monoclinic HfO2 (space group P21/c), Si on Hf's site next to a vacancy of O, charge +2, on the O site with 3 Hf at 2.04 to 2.14 Å and the O site with 4 Hf at 2.14 to 2.25 Å, atom: Hf with 6 O at 2.02 to 2.21 Å, 2.2 Å from the defect by r²SCAN => net Bader charge on Hf in the ground state 2.61 e, Δq_Bader(Hf) relative to the pristine bulk -0.04 e